Calculated properties

Ag₂IrSc₃ (Cmmm) | r2SCAN meta-GGA | K0 108 GPa
K₃SiF₇ (P4/mbm) | r2SCAN meta-GGA | K0 36 GPa
ScTlFr₂F₆ (Fm3̄m) | r2SCAN meta-GGA | K0 38 GPa
Mg₄Ca₅ (C2/m) | r2SCAN meta-GGA | K0 24 GPa